Simulation summary

When La2Rh2Ga (space group No. 64) is calculated with SOGGA, the average DOS within approximately ±0.4 eV of the Fermi level is 0.776 states/eV per atom.